formula, space group, case, method, remark, electron effective mass m* [mₑ]
Mg2ZnCdTe4, I-4, -, HSE06, -, 0.15
Pb2FeTaO6, I4/m, -, PBEsol, not the ground state; doubtful: the gap is so narrow that the bands may be inverted, 0.87
ScSe2, P-1, "sheet, 2 layers", r2SCAN+D3(BJ), doubtful, 0.99
In2ZrCl6, C2/m, -, r2SCAN, -, 0.92
RbYTl2I6, R3, -, PBEsol, doubtful, 1.83
Tl2HSBr, P2_1/m, -, LDA, -, 0.29
Ca2HgBr6, C2/m, "sheet, 2 layers", rVV10, -, 0.48
YNbSe4, I4_1/a, -, r2SCAN, -, 1.05